[HISS] beta-silicon nitride in #176, palladium on the silicon site, net spin 1 μB at charge -3 and 0 μB at charge -4 (remark: an unsure charge correction; this method missed its lab check): (3-/4-) level relative to the valence band maximum = 5.36 eV, (3-/4-) level's depth below the conduction band minimum = 1.27 eV
[r²SCAN on r²SCAN+rVV10 geometries] bare, unpassivated amorphous InGaZnO4, C atom (bonded to 3 H and Ga; C-Ga 1.95 Å) of intact adsorbed GaMe3, coverage 0.86 per nm² (remark: one small patch, and a learned potential made the glass; at best metastable, as a reacted form is lower): net Bader charge of the carbon atom in the ground state = -0.38 e, final-state partial charge on C from Bader analysis, including the charge of the core hole = -1.20 e, Bader electrons gained by the adsorbate upon core-hole creation (overestimates the charge transfer) = 0.17